First-principles data

GGA-PBEsol gives CaSnH (calcium tin hydride) in P4/nmm a logarithmic average phonon frequency ω_log of 9.6 meV, a clean-limit London penetration depth of 46 nm, a coherence length ξ of the defect-free superconductor of 4854 nm and a λ⟨ω²⟩ of 117 meV². GGA-PBEsol predicts that InSn₃Te₄ (indium tin telluride) in Pm3̄m has a logarithmic average phonon frequency ω_log of 8.7 meV, a clean-limit London penetration depth of 94 nm, a coherence length ξ of the defect-free superconductor of 642 nm and a λ⟨ω²⟩ of 46 meV².